DFT results

r2SCAN on r2SCAN+rVV10 geometries gives a surface Ru atom (bonded to 9 Ru, and to Al of the adsorbate; level with the adsorbate-free surface's top heavy atom) beside intact adsorbed AlCl3 on clean Ru(0001) (θ = 0.99 nm⁻²) (remark: at best metastable, as a reacted form is lower) a Ru Bader charge (ground state) of -0.60 e and a Bader charge on core-ionised Ru, counting the hole's positive charge of -0.82 e.